the gas-phase reaction Ru(CO)4(OH2) → Ru(CO)4 + H2O; ωB97M-V//PBE0-D3(BJ) (remark: this method missed its lab check); Gibbs energy change on reaction at 298 K and 1 bar: -8 kJ mol⁻¹
gas-phase reaction MgCp2(NCMe) → MgCp2 + MeCN, NCMe: acetonitrile; ωB97M-V//PBE0-D3(BJ) (remark: not checked against measurements); Gibbs energy change on reaction at 298 K and 1 bar: -15 kJ mol⁻¹